First-principles data

formula	symmetry	case	theory	surface formation energy [J m⁻²]
Th5Bi3	P63/mcm	(10-10) surface, ending in Bi over Th	r²SCAN+rVV10	1.07
Ba₂SrO₃ (010)	Fddd	terminated by Ba₂SrO₃ over Ba₂SrO₃	r2SCAN meta-GGA	0.45